Calculated properties

orthorhombic NaGe2N3 (space group No. 44) / HSE06 / theoretical lowest direct bandgap: 2.73 eV